Simulation summary

r2SCAN meta-GGA run on Ti4Ni3Zn intermetallic (R-3m, #166) finished: theoretical energy gap = 0.0 eV